| crystal | case | functional | remark | ΔE from infinitely separated reactants to infinitely separated products [eV] | reaction energy ΔE from non-interacting reactants to adsorbed products, desorption not included [eV] | energy of desorption of the volatile reaction product [eV] |
|---|---|---|---|---|---|---|
| hydroxylated β-Ga2O3(010), with 5.8 terminal OH and 5.8 bridging OH per nm² | reaction O-H* + SiH2Cl2 → O-SiH2Cl* + HCl (first ligand exchange), 1.37 nm² cell | RPBE//r2SCAN+rVV10 | not checked against measurements; other bonds change too | 0.29 | 0.51 | -0.21 |